As₄Hf₂Ni₃PdZr [#6] | DFT-r2SCAN | average Bader charge of Hf 1.69 e | average Bader charge of Zr 1.63 e | average Bader charge of Ni -0.20 e | average Bader charge of Pd -0.59 e | average Bader charge of As -0.95 e